Calculated properties

C₆H₁₀S (C2/c, monoclinic) | r²SCAN + spin-orbit coupling | valence spin splitting: 0.00 meV | valence spin splitting coefficient α: 0.00 eV Å | conduction spin splitting: 0.00 meV | conduction spin splitting coefficient α: 0.00 eV Å
MnNi₄Ga₃ (R3̄m, rhombohedral) | r2SCAN | site moments (Mn): 3.70 μB
LiTi₂O₄ (C2/m, monoclinic) | r²SCAN+U shifted to the HSE06 gap | refractive index at 589 nm (at 32° from b): 1.70 | refractive index at 589 nm (at 33° from a): 2.21 | refractive index at 589 nm (nearly perpendicular to the ab plane): 2.27
Au₇Sn₃ (C2/m, monoclinic) | r2SCAN | states at Fermi level with spin-orbit coupling: 0.37 per eV per atom
Sr3Mn2TiO9 (P-3m1) | r²SCAN+U | mean Bader basin volume (Sr): 14.8 Å³ | mean Bader basin volume (Mn): 6.5 Å³ | mean Bader basin volume (Ti): 6.6 Å³ | mean Bader basin volume (O): 11.6 Å³
Na5Ni2(CO3)2(PO4)2 (Pm) | r²SCAN+U | electron density of states mass: 15 m_e | effective density of conduction states at 300 K: 1.5e+21 per cm³ | distance to the next conduction band of its spin: 2.47 eV | hole mass: 28 m_e | hole density of states mass: 15 m_e | effective density of valence states at 300 K: 1.4e+21 per cm³
Ce₃BiTe₂ (P3̄m1, trigonal) | r²SCAN+rVV10 | energy of formation: -1.5 eV/atom
Hf₂AuSb₃ (P4̄m2, tetragonal) | r2SCAN | permittivity at 633 nm (ε1): -2.2 | permittivity at 633 nm (ε2): 19